Relaxed structures from a DFT study of interstitial H near the interface of Si3N4 on GaN(1-100)

They can include metastable forms and reference structures, such as a clean host or a free molecule. Learned potentials proposed many of the starting structures, and made any amorphous part.

A periodic cell (Ga80H19N150Si50, charge -1), relaxed in r2SCAN:
299
Lattice="12.7344 0 0 0 10.3688 0 -0.7444 -0.0573 24.4299" pbc="T T T"
H 6.119 5.901 0.043
H 7.71 9.902 0
Ga 4.662 2.397 0.447
Ga 10.951 2.432 0.531
Ga 7.8 2.561 0.452
N 4.479 4.368 0.533
N 1.433 9.583 0.607
Ga 1.475 2.509 0.662
N 1.278 4.549 0.69
N 7.744 4.528 0.717
N 10.851 9.672 0.691
N 10.837 4.444 0.756
Ga 1.296 7.664 0.908
Ga 10.84 7.705 0.93
N 4.727 9.685 0.854
Ga 4.553 7.749 0.966
Ga 7.703 7.7 0.963
N 7.772 9.641 0.985
Ga 12.55 10.314 1.509
N 3.08 1.893 1.622
N 9.356 1.921 1.55
N 12.549 1.9 1.56
N 6.253 1.965 1.576
Ga 2.95 5.099 1.56
Ga 6.096 5.121 1.619
Ga 3.025 10.316 1.638
Ga 9.285 5.109 1.74
Ga 12.445 5.129 1.69
Ga 9.363 10.36 1.735
Ga 6.215 0.038 1.794
N 2.91 7.057 1.782
N 12.422 7.087 1.85
N 6.11 7.091 1.894
N 9.284 7.055 1.876
Ga 3.021 2.548 3.446
Ga 9.342 2.546 3.439
Ga 12.524 2.528 3.431
Ga 6.182 2.572 3.435
N 2.963 4.499 3.448
N 12.529 9.706 3.423
N 6.128 4.508 3.496
N 12.492 4.48 3.517
N 2.977 9.681 3.483
N 9.311 4.484 3.559
Ga 2.937 7.717 3.58
Ga 9.311 7.737 3.642
Ga 12.482 7.748 3.616
Ga 6.133 7.761 3.648
N 6.167 9.72 3.603
N 9.357 9.7 3.558
N 1.397 1.921 4.378
N 4.594 1.928 4.414
N 7.763 1.931 4.411
N 10.939 1.916 4.396
Ga 1.373 5.13 4.401
Ga 4.54 5.147 4.413
Ga 7.708 5.147 4.447
Ga 1.377 10.337 4.378
Ga 4.55 10.349 4.441
Ga 10.965 10.337 4.418
Ga 10.912 5.133 4.458
N 1.348 7.087 4.495
N 4.523 7.1 4.513
N 7.72 7.098 4.543
N 10.904 7.089 4.535
Ga 7.766 10.354 4.469
Ga 1.385 2.555 6.233
N 1.373 9.697 6.233
Ga 10.935 2.55 6.253
Ga 4.574 2.571 6.254
Ga 7.75 2.567 6.26
N 1.379 4.506 6.26
N 4.552 4.52 6.27
N 7.722 4.513 6.29
N 10.912 4.499 6.3
Ga 1.361 7.737 6.305
Ga 7.725 7.747 6.344
Ga 10.907 7.735 6.34
Ga 4.538 7.75 6.322
N 4.543 9.707 6.276
N 7.754 9.702 6.289
N 10.952 9.693 6.265
Ga 6.149 -0.013 7.161
N -0.199 1.915 7.191
N 2.974 1.933 7.185
N 6.158 1.941 7.209
N 9.345 1.922 7.194
Ga -0.215 5.133 7.192
Ga 9.311 5.139 7.218
Ga 2.965 5.153 7.197
Ga 6.137 5.16 7.214
N 2.947 7.106 7.228
N 6.127 7.114 7.249
N 12.507 7.088 7.224
Ga -0.195 10.331 7.186
Ga 2.949 10.347 7.174
Ga 9.355 10.337 7.17
N 9.31 7.092 7.251
Ga -0.194 2.536 9.046
Ga 2.981 2.586 9.027
Ga 9.344 2.554 9.044
N -0.212 4.487 9.033
Ga -0.246 7.726 9.041
Ga 2.949 7.758 9.043
N -0.185 9.682 9.027
N 2.957 9.713 9.011
N 6.151 9.728 8.976
N 9.344 9.682 8.985
Ga 6.163 2.595 9.059
N 2.982 4.534 9.05
N 6.144 4.538 9.058
N 9.291 4.501 9.062
Ga 9.285 7.728 9.075
Ga 6.132 7.772 9.071
Ga 4.565 0.038 9.864
Ga 7.756 -0.014 9.87
Ga 10.908 5.096 9.945
N 10.889 7.049 9.939
N 1.349 7.094 9.943
Ga 10.933 10.291 9.91
N 1.417 1.911 9.989
N 7.76 1.949 9.997
N 10.945 1.877 9.969
N 4.553 1.996 10.004
Ga 1.376 5.135 9.956
Ga 4.575 5.179 10.007
Ga 7.708 5.158 10.037
N 4.532 7.131 9.978
N 7.693 7.11 10.037
Ga 1.394 10.327 9.989
N 7.758 9.691 11.639
N 4.613 9.787 11.637
N 10.896 4.404 11.75
Ga 1.291 7.741 11.744
N 10.944 9.59 11.693
Ga 1.456 2.529 11.83
Ga 10.97 2.462 11.824
N 1.403 4.473 11.781
Ga 10.828 7.649 11.758
Ga 4.486 7.829 11.773
Ga 7.798 2.604 11.856
Ga 4.563 2.68 11.865
N 4.607 4.626 11.876
N 7.658 4.556 11.901
Ga 7.648 7.767 11.89
N 1.427 9.698 11.852
Ga 6.224 0.058 12.538
N 6.171 1.98 12.645
N -0.307 6.964 12.625
Ga 9.357 10.152 12.626
N -0.1 1.858 12.747
Ga -0.239 4.965 12.703
N 2.852 7.111 12.693
Ga 3.135 -0.025 12.76
N 9.379 1.742 12.792
Ga 9.33 4.968 12.787
Ga 2.94 5.177 12.755
N 9.267 6.952 12.766
Ga -0.231 10.253 12.754
N 5.999 7.38 12.927
N 3.031 1.936 12.972
Ga 6.12 5.309 13.038
H 6.16 2.156 13.652
N 3.837 9.179 14.137
H 11.962 9.912 14.143
Si 2.665 7.993 14.217
N 8.958 9.213 14.217
N -0.323 4.051 14.344
Si -0.3 7.422 14.291
N 9.292 3.895 14.371
N 3.163 4.359 14.406
Si 9.275 7.555 14.444
Si 5.451 8.57 14.35
N 6.365 9.988 14.366
Si 9.574 2.204 14.515
Si -0.111 2.392 14.455
Si 2.908 2.673 14.643
N 1.051 8.458 14.598
N 6.021 5.008 14.982
N 10.882 7.524 14.957
N 11.162 1.79 15.127
Si 7.866 10.06 15.191
N 1.395 2.161 15.386
N 0.289 6.29 15.409
Si 4.475 4.434 15.513
N 8.423 6.34 15.492
H 11.167 0.878 15.571
N 8.571 1.248 15.633
N 2.87 7.151 15.671
N 5.57 7.585 15.739
N 4.271 2.665 15.796
Si -0.364 4.831 15.847
Si 9.175 4.697 15.857
H 10.939 7.319 15.948
Si 6.76 6.323 16.034
Si 1.27 7.452 16.084
H 7.322 3.528 16.434
N 10.774 4.863 16.511
N 7.668 9.069 16.554
Si 4.188 7.128 16.673
H 6.69 8.84 16.7
N 2.212 0.121 16.872
N 8.239 3.58 16.878
N 4.26 5.385 16.968
Si 1.606 1.766 17.135
H 1.587 4.868 17.102
N 0.645 4.509 17.226
Si 8.637 1.905 17.312
Si 4.417 2.253 17.465
N 0.781 8.033 17.55
H 9.885 9.791 17.573
Si 1.026 9.733 17.837
N 6.605 6.268 17.886
N 12.03 9.961 17.924
N 4.776 0.607 18
N 3.83 8.122 18.045
Si 8.515 9.487 17.958
N 2.84 2.528 18.128
Si 10.855 5.356 18.122
Si 3.417 9.86 18.078
N 5.595 3.305 18.244
Si 5.359 5.103 18.242
N 7.724 0.687 18.319
N 0.225 2.014 18.264
N 10.092 2.135 18.282
N 10.892 7.052 18.289
Si 12.072 8.225 18.462
Si 11.489 1.055 18.709
Si 0.37 3.715 18.725
H 2.315 6.21 18.794
Si 6.183 0.295 19.034
N 9.331 5.143 18.974
N 8.452 8.09 18.959
N 11.58 4.245 19.237
N 2.077 9.868 19.216
Si 6.849 7.52 19.276
Si 9.974 3.536 19.431
Si 9.53 6.854 19.391
Si 3.385 7.023 19.367
N 6.028 9.018 19.406
N 4.732 5.891 19.673
H 7.569 4.29 19.826
Si 5.776 2.808 19.931
Si 2.756 2.895 19.853
N 1.572 4.174 19.911
N -0.149 8.377 20.064
H 5.33 8.94 20.143
N 11.026 0.447 20.353
N 5.938 1.19 20.505
N 4.285 3.34 20.51
N 7.035 3.78 20.53
Si 1.482 8.956 20.514
N 2.793 7.841 20.768
N 2.148 1.802 20.995
N 9.498 2.852 20.958
H -0.632 3.364 20.993
N 9.99 6.896 21.002
N 6.886 7.219 20.992
Si 4.688 4.887 21.103
H 10.702 6.186 21.2
Si 11.868 9.503 21.163
H 7.019 6.26 21.281
H 2.834 1.164 21.38
N -0.592 2.498 21.516
Si 1.742 4.981 21.468
Si 10.645 1.706 21.558
N 0.684 9.813 21.787
Si 8.038 3.241 21.876
N 3.32 5.403 21.91
Si 0.989 2.296 22.151
Si 5.881 1.004 22.301
N 1.068 6.374 22.304
Si 2.626 7.313 22.433
Si 9.801 7.82 22.393
Si 6.962 8.268 22.434
H 11.54 3.84 22.5
N 11.002 9.048 22.541
N 5.591 4.829 22.569
N 8.538 9.043 22.622
N 1.238 3.898 22.655
N 5.753 9.577 22.661
N 7.129 2.088 22.892
N 8.427 4.608 22.863
N 11.433 4.793 22.859
N 2.694 9.178 23.05
N 10.168 1.315 23.199
N 4.43 1.237 23.304
Si 0.314 5.165 23.41
Si 9.85 10.015 23.383
Si 1.239 10.058 23.365
Si 6.929 5.324 23.544
Si 4.172 9.896 23.513
N 1.043 1.372 23.566
Si 9.935 5.137 23.576
Si 4.231 5.36 23.556
N 6.982 7.041 23.629
N 9.934 6.805 23.728
N 3.654 6.945 23.728
H 0.046 6.775 24.095

A periodic cell (Ga80H19N150Si50, charge -1), relaxed in r2SCAN:
299
Lattice="12.7344 0 0 0 10.3688 0 -0.7444 -0.0573 24.4299" pbc="T T T"
H 7.724 9.919 0.002
Ga 10.964 2.449 0.524
Ga 4.708 2.452 0.458
Ga 7.802 2.601 0.451
N 4.571 4.484 0.539
Ga 1.482 2.536 0.656
N 1.309 4.516 0.702
N 7.696 4.616 0.702
N 1.452 9.684 0.668
N 10.863 9.69 0.696
N 10.832 4.464 0.757
Ga 1.361 7.711 0.798
Ga 4.559 7.744 0.905
Ga 10.874 7.72 0.915
N 4.76 9.692 0.854
Ga 7.732 7.721 0.965
N 7.789 9.66 0.988
N 9.356 1.955 1.542
Ga 12.566 10.352 1.526
N 3.126 1.94 1.6
N 12.546 1.93 1.566
N 6.277 1.998 1.59
Ga 2.945 5.133 1.565
Ga 3.056 10.355 1.643
Ga 9.378 0.018 1.734
Ga 6.105 5.136 1.683
Ga 9.289 5.145 1.739
Ga 12.485 5.154 1.664
Ga 6.235 0.059 1.796
N 2.938 7.08 1.773
N 6.117 7.072 1.831
N 12.488 7.126 1.794
N 9.309 7.085 1.874
Ga 3.04 2.57 3.437
Ga 9.356 2.565 3.438
Ga 12.535 2.559 3.425
N 2.984 4.52 3.45
N 12.541 9.729 3.431
Ga 6.198 2.581 3.455
N 6.141 4.52 3.515
N 12.504 4.512 3.507
N 3 9.707 3.485
N 9.317 4.504 3.552
Ga 2.954 7.741 3.561
Ga 6.14 7.759 3.611
Ga 9.333 7.762 3.639
Ga 12.515 7.769 3.579
N 6.185 9.721 3.595
N 9.373 9.725 3.557
Ga 4.568 -0.011 4.443
N 1.414 1.943 4.367
N 4.609 1.94 4.416
N 7.779 1.942 4.416
N 10.952 1.938 4.395
Ga 1.385 5.15 4.396
Ga 4.545 5.165 4.427
Ga 10.928 5.155 4.449
Ga 1.395 10.357 4.375
Ga 10.983 10.357 4.421
Ga 7.78 -0.006 4.47
Ga 7.729 5.164 4.458
N 1.369 7.107 4.483
N 4.542 7.116 4.502
N 7.73 7.115 4.524
N 10.933 7.11 4.514
Ga 1.401 2.568 6.227
N 1.39 9.711 6.231
Ga 4.587 2.58 6.258
Ga 7.765 2.576 6.267
Ga 10.949 2.564 6.252
N 1.394 4.52 6.255
N 4.566 4.53 6.276
N 7.736 4.523 6.294
N 10.925 4.515 6.293
Ga 10.928 7.747 6.327
Ga 1.377 7.751 6.296
Ga 4.556 7.761 6.317
Ga 7.736 7.758 6.336
N 4.561 9.717 6.277
N 7.768 9.712 6.288
N 10.966 9.706 6.265
Ga 2.964 -0.013 7.175
Ga 6.164 -0.005 7.165
N -0.183 1.927 7.186
N 2.988 1.942 7.185
N 6.172 1.949 7.212
N 9.361 1.931 7.196
Ga -0.201 5.143 7.19
Ga 2.977 5.163 7.201
Ga 6.15 5.168 7.221
Ga 9.327 5.15 7.22
N -0.21 7.099 7.218
N 2.963 7.117 7.224
N 6.143 7.122 7.247
N 9.325 7.104 7.239
Ga -0.179 10.341 7.185
Ga 9.37 10.345 7.172
Ga -0.179 2.541 9.044
Ga 2.995 2.59 9.029
Ga 9.358 2.559 9.047
N -0.198 4.492 9.03
Ga -0.23 7.731 9.04
Ga 2.964 7.762 9.044
N -0.17 9.687 9.025
N 2.972 9.718 9.012
N 6.164 9.732 8.979
N 9.356 9.686 8.985
Ga 6.176 2.599 9.065
N 2.996 4.539 9.052
N 6.157 4.543 9.063
N 9.305 4.507 9.062
Ga 9.299 7.732 9.071
Ga 6.145 7.776 9.075
Ga 4.578 0.039 9.871
Ga 7.769 -0.012 9.875
Ga 10.923 5.099 9.945
N 1.363 7.098 9.946
N 10.903 7.052 9.937
Ga 10.947 10.293 9.909
N 1.431 1.914 9.989
N 10.961 1.88 9.967
N 4.567 1.998 10.008
N 7.774 1.951 9.998
Ga 1.389 5.138 9.96
Ga 4.587 5.181 10.016
Ga 7.721 5.161 10.042
N 4.546 7.134 9.985
N 7.708 7.112 10.038
Ga 1.408 10.328 9.992
N 7.767 9.688 11.642
N 4.625 9.784 11.643
N 10.91 4.402 11.75
N 10.957 9.587 11.69
Ga 1.469 2.528 11.832
Ga 10.986 2.459 11.823
N 1.416 4.473 11.783
Ga 10.841 7.645 11.76
Ga 1.306 7.737 11.752
Ga 4.498 7.826 11.786
Ga 7.81 2.601 11.86
Ga 4.576 2.678 11.872
N 4.618 4.625 11.885
N 7.667 4.553 11.906
Ga 7.66 7.764 11.898
N 1.442 9.695 11.854
Ga 6.234 0.051 12.55
N -0.294 6.961 12.63
Ga 9.37 10.147 12.624
N -0.086 1.851 12.745
N 6.184 1.974 12.651
Ga -0.226 4.961 12.707
N 2.864 7.107 12.71
Ga 3.147 -0.029 12.766
N 9.394 1.737 12.788
Ga 9.342 4.962 12.787
Ga 2.951 5.173 12.769
N 9.279 6.945 12.769
Ga -0.219 10.247 12.752
N 6.01 7.375 12.942
N 3.045 1.933 12.974
Ga 6.128 5.307 13.052
H 6.175 2.154 13.658
N 3.847 9.177 14.147
H 11.975 9.898 14.139
Si 2.677 7.99 14.238
N 8.972 9.203 14.211
N -0.304 4.039 14.344
Si -0.288 7.415 14.3
N 9.302 3.886 14.368
N 3.168 4.352 14.42
Si 9.285 7.545 14.45
Si 5.456 8.563 14.374
N 6.377 9.978 14.377
Si 9.589 2.195 14.511
Si -0.094 2.379 14.456
Si 2.92 2.663 14.649
N 1.061 8.451 14.614
N 6.02 5.007 14.999
N 10.891 7.513 14.964
N 11.176 1.78 15.123
Si 7.885 10.047 15.191
N 1.411 2.133 15.387
N 0.303 6.278 15.412
Si 4.477 4.427 15.533
N 8.425 6.329 15.499
H 11.179 0.872 15.573
N 8.591 1.235 15.627
N 2.885 7.161 15.7
N 4.281 2.652 15.8
Si -0.351 4.818 15.848
N 5.569 7.583 15.771
Si 9.184 4.686 15.856
H 10.948 7.302 15.955
Si 6.761 6.317 16.051
Si 1.279 7.439 16.099
H 7.329 3.522 16.471
N 10.783 4.856 16.505
N 7.695 9.046 16.548
Si 4.189 7.118 16.723
H 6.716 8.824 16.7
N 2.233 0.089 16.894
N 8.262 3.563 16.881
N 4.256 5.37 16.996
Si 1.622 1.736 17.138
H 1.597 4.84 17.105
N 0.653 4.483 17.223
Si 8.661 1.887 17.303
Si 4.431 2.233 17.468
N 0.794 8.007 17.571
H 9.912 9.76 17.571
N 6.598 6.259 17.912
Si 1.041 9.708 17.856
N 12.045 9.937 17.931
N 4.792 0.593 18.028
Si 8.54 9.464 17.953
N 2.854 2.497 18.13
Si 10.863 5.346 18.117
N 3.833 8.087 18.116
Si 3.431 9.835 18.116
N 5.636 3.291 18.216
N 7.749 0.667 18.298
N 0.236 1.983 18.259
N 10.111 2.112 18.28
Si 5.355 5.091 18.271
N 10.897 7.041 18.291
Si 12.082 8.206 18.474
Si 11.505 1.029 18.716
Si 0.376 3.684 18.721
H 2.313 6.199 18.896
Si 6.221 0.277 19.03
N 9.336 5.132 18.97
N 8.461 8.077 18.968
N 11.585 4.231 19.222
N 2.083 9.85 19.243
Si 6.86 7.512 19.287
Si 9.979 3.522 19.415
Si 9.538 6.838 19.393
N 6.047 9.009 19.401
Si 3.388 7 19.481
N 4.735 5.834 19.737
Si 5.831 2.771 19.886
Si 2.768 2.852 19.861
N 1.58 4.127 19.895
H 7.525 4.382 19.898
N -0.144 8.359 20.076
H 5.338 8.937 20.127
N 11.007 0.393 20.353
N 6.058 1.179 20.506
N 4.337 3.228 20.468
Si 1.485 8.933 20.535
N 6.983 3.837 20.572
N 9.465 2.829 20.93
N 2.787 7.832 20.874
N 2.145 1.794 21.027
H 12.061 3.385 20.999
N 9.99 6.887 21.004
N 6.882 7.227 21.008
Si 4.731 4.754 21.128
H 10.688 6.167 21.217
Si 11.863 9.469 21.179
H 6.803 6.27 21.31
H 2.818 1.163 21.443
N -0.616 2.461 21.402
Si 10.623 1.679 21.527
Si 1.704 4.928 21.459
N 0.675 9.762 21.83
Si 8.038 3.242 21.87
N 3.302 5.058 21.91
Si 0.935 2.303 22.129
N 1.077 6.327 22.235
Si 5.924 1.03 22.301
H 11.437 3.802 22.439
Si 9.776 7.812 22.39
Si 6.937 8.279 22.445
N 1.113 3.89 22.646
Si 2.406 7.517 22.615
N 8.52 9.029 22.638
N 10.985 9.024 22.555
N 5.56 4.871 22.681
N 5.77 9.617 22.676
N 11.356 4.744 22.803
N 7.156 2.112 22.905
N 8.418 4.611 22.853
N 2.737 9.326 23.049
N 10.164 1.311 23.183
N 4.488 1.304 23.322
Si 0.22 5.201 23.378
Si 4.028 5.305 23.42
Si 9.85 10.013 23.389
Si 1.232 10.111 23.398
Si 6.972 5.343 23.52
Si 4.214 9.974 23.529
N 0.981 1.404 23.556
Si 9.918 5.136 23.574
N 9.87 6.8 23.73
N 3.658 6.925 23.653
N 6.874 7.043 23.651
H 1.258 7.746 23.754
H -0.264 6.468 24.126

A periodic cell (Ga80H19N150Si50, charge -1), relaxed in r2SCAN:
299
Lattice="12.7344 0 0 0 10.3688 0 -0.7444 -0.0573 24.4299" pbc="T T T"
Ga 7.75 2.581 0.431
Ga 4.668 2.313 0.46
Ga 10.92 2.438 0.53
N 4.538 4.364 0.542
N 1.391 9.609 0.637
Ga 1.451 2.531 0.67
N 1.268 4.572 0.69
N 7.664 4.607 0.684
N 10.818 9.687 0.699
N 10.8 4.454 0.756
Ga 1.274 7.687 0.93
Ga 7.647 7.715 0.917
Ga 10.808 7.721 0.936
Ga 4.514 7.789 0.907
N 7.709 9.655 0.969
N 4.583 9.756 1.016
N 9.312 1.946 1.533
Ga 12.514 10.332 1.521
N 3.041 1.948 1.642
N 12.518 1.919 1.56
N 6.247 1.976 1.604
Ga 2.941 5.134 1.565
Ga 2.948 -0.002 1.718
Ga 9.307 0.007 1.717
Ga 6.063 5.103 1.668
Ga 9.24 5.14 1.729
Ga 12.423 5.144 1.689
Ga 6.153 0.041 1.824
N 6.063 7.042 1.824
N 2.878 7.077 1.805
N 9.236 7.081 1.856
N 12.39 7.1 1.85
Ga 12.495 2.543 3.434
Ga 9.309 2.555 3.431
N 12.494 9.72 3.434
Ga 2.993 2.572 3.465
Ga 6.155 2.569 3.457
N 2.942 4.52 3.455
N 6.101 4.508 3.513
N 9.277 4.496 3.542
N 12.466 4.495 3.515
N 2.916 9.699 3.549
N 9.322 9.715 3.544
Ga 2.905 7.739 3.59
Ga 6.096 7.741 3.602
Ga 9.274 7.751 3.627
Ga 12.453 7.761 3.62
N 6.145 9.7 3.624
N 1.363 1.939 4.389
N 4.567 1.929 4.423
N 7.74 1.933 4.419
N 10.906 1.929 4.391
Ga 1.346 5.147 4.404
Ga 4.509 5.159 4.428
Ga 10.927 10.348 4.415
Ga 1.329 10.354 4.415
Ga 10.881 5.145 4.451
Ga 7.687 5.154 4.453
N 1.313 7.099 4.505
N 4.5 7.109 4.508
N 7.684 7.102 4.525
N 10.867 7.101 4.527
Ga 4.519 10.344 4.452
Ga 7.738 10.353 4.474
Ga 1.359 2.567 6.241
Ga 4.551 2.574 6.262
Ga 7.729 2.571 6.266
Ga 10.909 2.558 6.251
N 1.356 4.518 6.263
N 4.53 4.525 6.277
N 7.701 4.518 6.292
N 10.888 4.508 6.293
Ga 1.334 7.747 6.313
Ga 10.879 7.743 6.336
Ga 4.52 7.758 6.32
Ga 7.697 7.752 6.333
N 1.34 9.705 6.261
N 4.521 9.712 6.29
N 7.734 9.706 6.295
N 10.925 9.702 6.264
Ga 2.925 -0.016 7.183
Ga 6.128 -0.01 7.166
N 2.95 1.94 7.19
N 6.138 1.945 7.214
N 9.324 1.928 7.198
N 12.508 1.924 7.193
Ga 9.29 5.146 7.219
Ga 12.495 5.141 7.192
Ga 2.943 5.161 7.202
Ga 6.116 5.165 7.218
N 2.927 7.114 7.228
N 6.106 7.118 7.249
N 9.282 7.099 7.247
N 12.478 7.095 7.226
Ga 9.332 10.343 7.174
Ga 12.507 10.339 7.197
Ga -0.212 2.542 9.047
Ga 2.964 2.591 9.03
Ga 9.328 2.559 9.047
N -0.228 4.493 9.033
Ga -0.265 7.731 9.044
Ga 2.933 7.763 9.045
N -0.204 9.687 9.035
N 2.941 9.718 9.019
N 6.136 9.731 8.98
N 9.328 9.686 8.988
Ga 6.147 2.599 9.063
N 2.967 4.539 9.053
N 6.129 4.542 9.062
N 9.277 4.506 9.063
Ga 9.267 7.732 9.074
Ga 6.116 7.776 9.072
Ga 4.55 0.041 9.868
Ga 7.74 -0.011 9.872
Ga 10.894 5.101 9.947
N 1.332 7.099 9.946
N 10.871 7.053 9.941
Ga 10.916 10.296 9.914
N 1.4 1.916 9.99
N 10.93 1.882 9.971
N 4.538 2 10.007
N 7.745 1.952 9.998
Ga 1.361 5.14 9.958
Ga 4.559 5.183 10.011
Ga 7.694 5.162 10.039
N 4.517 7.135 9.981
N 7.677 7.113 10.039
Ga 1.377 10.33 9.994
N 7.747 9.693 11.64
N 4.603 9.789 11.64
Ga 1.283 7.742 11.749
N 10.936 9.592 11.694
Ga 1.447 2.533 11.831
Ga 10.964 2.465 11.824
N 10.89 4.407 11.752
N 1.395 4.477 11.782
Ga 10.821 7.651 11.761
Ga 4.476 7.831 11.778
Ga 7.788 2.606 11.857
Ga 4.554 2.683 11.866
N 4.597 4.629 11.879
N 7.649 4.557 11.903
Ga 7.64 7.769 11.893
N 1.419 9.699 11.856
Ga 6.213 0.06 12.541
N 6.162 1.981 12.647
N -0.314 6.969 12.635
Ga 9.348 10.154 12.621
N -0.106 1.857 12.748
Ga -0.246 4.969 12.707
N 2.844 7.113 12.701
Ga 3.126 -0.024 12.763
N 9.373 1.744 12.786
Ga 9.322 4.969 12.787
Ga 2.931 5.178 12.762
N 9.261 6.951 12.766
Ga -0.241 10.253 12.753
N 5.991 7.381 12.93
N 3.025 1.938 12.97
Ga 6.111 5.31 13.039
H 6.151 2.159 13.654
N 3.832 9.182 14.141
H 11.959 9.9 14.142
Si 2.663 7.995 14.227
N 8.956 9.21 14.208
N -0.309 4.047 14.345
Si -0.302 7.428 14.303
N 9.298 3.894 14.368
N 3.157 4.358 14.413
Si 9.274 7.553 14.444
Si 5.445 8.569 14.356
N 6.36 9.987 14.367
Si 9.575 2.202 14.506
Si -0.106 2.386 14.457
Si 2.908 2.67 14.643
N 1.05 8.46 14.615
N 6.017 5.008 14.982
N 10.877 7.526 14.967
N 11.163 1.788 15.123
Si 7.866 10.056 15.182
N 1.402 2.142 15.388
N 0.287 6.292 15.418
Si 4.473 4.432 15.518
N 8.425 6.332 15.488
H 11.165 0.873 15.561
N 8.577 1.244 15.618
N 2.876 7.153 15.68
N 5.566 7.583 15.744
N 4.274 2.659 15.789
Si -0.356 4.827 15.847
Si 9.184 4.693 15.856
Si 6.761 6.322 16.026
H 10.933 7.309 15.956
Si 1.276 7.446 16.095
H 7.331 3.531 16.491
N 10.782 4.858 16.511
N 7.677 9.053 16.537
Si 4.19 7.12 16.689
H 6.697 8.844 16.7
N 2.241 0.099 16.886
N 8.27 3.569 16.888
N 4.261 5.378 16.979
Si 1.631 1.742 17.135
H 1.593 4.855 17.103
N 0.651 4.493 17.221
Si 8.668 1.889 17.296
Si 4.439 2.239 17.454
H 9.921 9.771 17.509
N 0.819 8.012 17.578
N 6.62 6.261 17.873
Si 8.556 9.47 17.922
Si 1.062 9.714 17.86
N 12.063 9.937 17.943
N 4.812 0.593 17.987
N 2.865 2.505 18.131
Si 10.877 5.341 18.125
N 3.85 8.096 18.078
Si 3.457 9.842 18.092
N 5.638 3.304 18.203
Si 5.375 5.1 18.241
N 7.768 0.669 18.284
N 0.247 1.987 18.26
N 10.119 2.113 18.276
N 10.941 7.031 18.306
Si 12.113 8.207 18.488
Si 11.514 1.034 18.712
Si 0.379 3.686 18.712
H 2.34 6.204 18.876
N 8.505 8.075 18.922
Si 6.233 0.279 19.006
N 9.351 5.14 18.983
N 11.592 4.217 19.233
Si 6.898 7.51 19.242
N 2.122 9.854 19.236
Si 9.981 3.52 19.417
Si 9.571 6.849 19.397
Si 3.43 7.007 19.428
N 6.073 9.004 19.383
N 4.77 5.858 19.701
Si 5.829 2.792 19.875
Si 2.783 2.876 19.859
N 1.572 4.139 19.893
H 7.539 4.384 19.887
N -0.103 8.377 20.089
H 5.49 8.962 20.22
N 11.056 0.431 20.365
N 6.047 1.203 20.454
N 4.343 3.274 20.47
Si 1.53 8.944 20.532
N 6.987 3.856 20.566
N 2.839 7.825 20.839
N 9.476 2.832 20.937
N 6.971 7.19 20.95
N 2.176 1.815 21.034
H -0.63 3.348 20.986
N 10.054 6.901 21.003
Si 4.762 4.807 21.107
H 7.153 6.238 21.23
H 10.768 6.191 21.191
Si 11.924 9.508 21.189
H 2.866 1.196 21.446
Si 1.711 4.961 21.435
N -0.6 2.491 21.524
Si 10.638 1.696 21.554
N 3.312 5.164 21.847
N 0.749 9.805 21.816
Si 8.031 3.237 21.869
Si 0.984 2.296 22.165
Si 5.924 0.967 22.254
N 1.073 6.368 22.274
Si 9.869 7.819 22.397
Si 7.019 8.279 22.367
N 5.882 9.602 22.43
H 11.536 3.846 22.495
Si 2.54 7.406 22.526
N 8.6 9.011 22.614
N 11.061 9.053 22.574
N 1.197 3.906 22.657
N 5.533 4.857 22.69
N 8.429 4.615 22.845
N 7.122 2.111 22.88
N 11.422 4.796 22.859
N 10.159 1.313 23.194
N 2.7 9.104 23.174
N 4.518 1.095 23.364
Si 0.302 5.18 23.408
Si 3.982 5.193 23.438
Si 9.868 10.009 23.385
Si 1.266 10.06 23.415
Si 6.962 5.342 23.505
N 1.061 1.379 23.584
Si 9.933 5.144 23.579
N 6.927 7.041 23.593
Si 4.317 9.7 23.609
N 9.941 6.806 23.736
N 3.45 6.727 23.792
H 4.988 8.415 24.033
H 0.064 6.795 24.093
H 6.908 9.861 24.411
